Q: What does HSE give for a defect pair of a fluorine substitutional on oxygen and a gallium substitutional on zirconium in monoclinic zirconium(IV) oxide (No. 14) (charge +1, spin 1/2, on the O site with 3 Zr at a mean 2.09 Å, about C1 symmetry, nucleus: O with 3 Zr at 2.03 to 2.18 Å, 2.91 Å from the atom with the most spin) (remark: a lower, rearranged state exists)?
A: The net p spin on the atom (in its PAW sphere) is 0.023 electrons.

Q: What does HSE give for Hf on Al's site next to Hf on Al's site in wurtzite AlN (P63mc) (charge 0, spin 1, about Cs symmetry, nucleus: N with 3 Al at 1.84 to 1.88 Å and 1 Hf at 2.05 Å, 2.05 Å from the atom with the most spin, mean of 2 alike) (remark: the ground state is unsure)?
A: The net p spin on the atom (in its PAW sphere) is 0.017 electrons.

Task: estimate the HSE result for a defect pair of a calcium substitutional on hafnium and hydrogen at an interstitial site in baddeleyite-type hafnium(IV) oxide (charge 0, spin 1/2, about C1 symmetry, nucleus: O with 2 Hf at 2.07 to 2.12 Å, 1 O at 2.31 Å and 1 Ca at 2.48 Å, with the most spin) (remark: this charge is never the stable one).
Answer: net p spin on the atom (in its PAW sphere) 0.528 electrons

Task: estimate the HSE result for a defect pair of a chlorine substitutional on oxygen and an yttrium substitutional on aluminum in corundum (aluminum(III) oxide) (charge +2, spin 1/2, about C1 symmetry, nucleus: O with 3 Al at 1.86 to 1.94 Å and 1 Y at 2.09 Å, 2.2 Å from the atom with the most spin).
Answer: net p spin on the atom (in its PAW sphere) 0.159 electrons